DFT results

formula  symmetry  system  theory  remark  defect formation energy [eV]
IrCo3Si4  R3  neutral Si-on-Ir antisite, 32-atom cell, from the pure elements  MACE-MPA-0 (machine-learned potential)  -  3.32
Sc2AlN3  Immm  neutral lithium in an interstitial position, vs. pure elements, 30 atoms/cell  PET-OMat-S (machine-learned potential)  -  2.36
WMoP3As  Cm  neutral W vacancy, 36-atom cell, from the pure elements  PET-OMat-S (machine-learned potential)  -  1.89
Ge7Si  Pmn21  neutral Si-on-Ge antisite (site 5 of 7), 32-atom cell, Ge-rich  DFT (PBEsol)  doubtful: the k-mesh, or the interpolation on it, may be too coarse  -0.22
ScGaAl2P4  P4/mmm  neutral Ga-on-Sc antisite, under +3% of biaxial strain in the (001) plane, 32-atom cell, from the pure elements  vdW-DF-cx  doubtful: it includes the strain energy of another functional's geometry  3.07
TaWMo  I4mm  neutral vacant tantalum site, vs. pure elements, 27 atoms/cell  DFT-LDA  doubtful: it includes the strain energy of another functional's geometry  5.38
ordered In0.2Al0.8Sb  Cm  neutral vacant aluminum site (site 1 of 4), vs. pure elements, 30 atoms/cell  DFT (PBE)  doubtful  2.36
EuGe2-type CaSi2  P-3m1  neutral C interstitial, 27-atom cell, Ca-rich  r2SCAN meta-GGA  doubtful: it includes the strain energy of another functional's geometry  2.02
Sc6CdIn  P-6m2  neutral carbon in an interstitial position, vs. pure elements, 24 atoms/cell  r2SCAN meta-GGA  doubtful: it includes the strain energy of another functional's geometry  -2.37
WNbS3Te  P3m1  neutral vacant sulfur site (site 2 of 3), vs. pure elements, 24 atoms/cell  DFT-LDA  doubtful: it includes the strain energy of another functional's geometry  4.14
HfZrCN  P4/mmm  neutral nitrogen interstitial, vs. pure elements, 32 atoms/cell  DFT (PBE)  doubtful: it includes the strain energy of another functional's geometry  2.84
In2Al3As2Sb3  Cm  neutral As-on-In antisite (next to 4 Sb), 30-atom cell, from the pure elements  MACE-MPA-0+D3(BJ) (machine-learned potential)  -  0.88
W2AlN  P63/mmc  neutral vacant tungsten site, vs. pure elements, 32 atoms/cell  SevenNet-l3i5 (machine-learned potential)  -  -0.59
InGa4Al3Sb6As2  Pm  neutral vacant antimony site (site 4 of 6), vs. pure elements, 32 atoms/cell  DFT (PBEsol)  doubtful  2.83
G-phase Ti6Ni16Ge7  -  neutral vacant germanium site (site 2 of 2), vs. pure elements, 29 atoms/cell  DFT (PBE)  doubtful: it includes the strain energy of another functional's geometry  1.67
InGaAl2O6  R3  neutral indium-on-aluminum antisite defect (site 1 of 2), vs. pure elements, 40 atoms/cell  MACE-MPA-0 (machine-learned potential)  -  4.33